| compound | case | functional | remark | thermodynamically stable charge state for all Fermi levels in the gap of amorphous InGaZnO4 [e] |
|---|---|---|---|---|
| In_Al near the a-Al2O3/a-InGaZnO4 interface | distance to interface 2 = 1.4 Å, in a-Al2O3, O coordination number 4 | TASK | one site in one model; shallow levels aren't counted | 0.00 |